Computed values

formula, symmetry, case, functional, remark, ¹⁰³Rh isotropic hyperfine coupling constant A_iso [MHz], anisotropic ¹⁰³Rh hyperfine constant b (A∥ = a + 2b) [MHz]
α-Al2O3, R-3c, "interstitial Rh, charge 0, spin 1/2, about C1 symmetry, nucleus: Rh with 5 O at 2.03 to 2.41 Å and 1 Al at 2.16 Å, part of the defect and with the most spin", r2SCAN on HSE06 geometries, "transition-metal guests' couplings missed their lab check; the orbital term is left out, and may be large", 126, 23.6
4H-SiC, -, "Rh interstitial (Rh_i), 4H polytype, charge 0, spin 1/2, about C1 symmetry, nucleus: Rh with 4 C at 1.96 to 2.21 Å and 6 Si at 2.14 to 2.57 Å, part of the defect, 1.96 Å from the atom with the most spin", PBEsol on HSE06 geometries, "transition-metal guests' couplings missed their lab check; the orbital term is left out, and may be large", 12.1, 8.41
Mg1 O1, -, "substitutional Rh on the Mg site (RhMg), charge +2, spin 1/2, about D4h symmetry, nucleus: Rh with 6 O at 1.99 to 2.04 Å, part of the defect and with the most spin", r2SCAN on HSE06 geometries, "transition-metal guests' couplings missed their lab check; the orbital term is left out, and may be large", 44.5, 21.6